Q: What does DFT-HSE06 give for an O vacancy with added 2 H near the interface of amorphous HfO2 on amorphous InGa3Zn2O8 (2.5 Å into the amorphous InGa3Zn2O8 from interface 1) (remark: one site in one model)?
A: The net spin polarization N↑ − N↓ in charge state +2 is 0.00 μB.

Task: estimate the transition-state theory on HSE06-D3(BJ)//r²SCAN+rVV10 result for the reaction N-H* + Ru(tmm)(CO)3 → N-Ru(CO)3(tmm·H)* (Ru(tmm)(CO)3 = tricarbonyl(trimethylenemethane)ruthenium) at a full inhibitor layer of CF3COOH (bound by CF3COOH + NH2* → C2O2F3* + NH3; 3.4 per nm²), less one molecule per cell, on amorphous Si3N4 with 4.3 NH2 and 4.3 NH per nm² (1.16 nm² cell, gas at 10 Pa) (remark: not checked against measurements; from a constrained structure, not a true saddle; its edge-sharing tetrahedra may be unusually reactive; one patch of a glass that a learned potential made; the slab has a lower form; the true top may be higher; with estimated vibrations).
Answer: activation energy of the reaction from the adsorbed state, from the local Arrhenius slope at 250 °C 1.24 eV, log10 of the rate constant from the adsorbed state in s⁻¹ at 250 °C 1.2, log10(k_−1/s⁻¹) for the reverse step at 250 °C 8.3 and log10 of the one-way (forward) rate per site in s⁻¹ at 250 °C, with no reverse reaction -6.8

Task: estimate the r²SCAN on r²SCAN+rVV10 geometries result for a Cl atom (bonded to 3 Mo of the surface; one of 3 alike) of reacted Si(nPr)Cl3 (split into C3H7Si (on Mo) and 3 × Cl (on Mo)) on clean Mo(110) surface (0.89 nm⁻² coverage) (remark: other products may be lower).
Answer: Cl Bader charge (ground state) -0.64 e, Bader atomic charge q(Cl) in the core-hole final state, hole charge counted -0.11 e, adsorbate's uptake of Bader electrons in response to core ionisation (overstates the charge transfer) 0.53 and spread of initial-state Cl 2p3/2 binding-energy shifts over like sites (maximum minus minimum) 0.12 eV

Q: What does DFT-r2SCAN give for an O atom (bonded to 2 In and 1 Ga; 2.63 Å from the defect) at an O vacancy holding one H (charge +1; as H on metal; the missing O was bonded to 3 In and 1 Zn; nearest metals In at 1.9 Å, In at 2.2 Å, In at 2.3 Å, Ga at 3.5 Å and Zn at 3.5 Å) in amorphous phase of In-Ga-Zn-O with 2:1:1 cation stoichiometry (remark: not checked against measurements; a learned potential made the glass; includes a lasting rearrangement of the glass; without the cell's charged background, about 0.2 eV higher per unit of positive charge; with the core hole its sign may differ)?
A: The initial-state ΔBE(O 1s) vs. the O mean in the defect-free film is -0.19 eV and the initial-state chemical shift of the O 1s XPS binding energy from the same atom's defect-free value is -0.01 eV.

Q: What does optB88-vdW on rev-vdW-DF2 geometries give for an ordered monolayer of the thiol C4H10S (R-SH → RS* + ½ H2, R = butyl) on bare Co(0001) surface (5.44 molecules/nm², 2 per cell) (remark: not checked against measurements; noisy by about 0.05 eV)?
A: The bare-substrate work function is 5.22 eV.

Q: What does scalar-relativistic ωB97M-V give for an isolated system of one neutral germanium atom and one neutral niobium atom (lowest electronic state found, head-on collision, vs. center-of-mass energy) (remark: not checked against measurements)?
A: The minimum approach distance at an energy of 1 eV is 1.853 Å, the minimum approach distance at an energy of 3 eV is 1.763 Å, the minimum approach distance at an energy of 10 eV is 1.590 Å, the minimum approach distance at an energy of 30 eV is 1.366 Å, the minimum approach distance at an energy of 100 eV is 1.094 Å and the minimum approach distance at an energy of 300 eV is 0.844 Å.

Task: estimate the rev-vdW-DF2//r²SCAN+rVV10 result for the reaction Ru(chd)(CO)3 → Ru(chd)(CO)2* + CO* (Ru(chd)(CO)3 = tricarbonyl(1,3-cyclohexadiene)ruthenium) at a full inhibitor layer of butanal (bound by butanal → C4H7O* + ½ H2; 5.6 per nm²) on clean (100)-oriented TiN surface (surface cell area 1.78 nm²) (remark: not checked against measurements; a structure isn't fully relaxed; from a constrained structure, not a true saddle).
Answer: E$_{TS}$ − E(separated reactants) 5.10 eV and shift of the transition-state energy by the inhibitor, inhibited less uninhibited surface, each at its best site 5.56 eV

Task: estimate the DFT-r2SCAN result for nitrogen vacancy (V_N) in the vicinity of the Si$_{4}$O$_{5}$N$_{2}$/Si(001) interface (interface 2, depth 0.1 Å into a-Si$_{4}$O$_{5}$N$_{2}$, 3 silicon neighbors) (remark: one site in one model; the defect moves or rebonds away from this site; includes a wider rearrangement of the stack; the same calculation in HSE06 missed its lab check).
Answer: thermodynamic charge-state transition energy (+1/-1) from the top of the silicon valence band 0.62 eV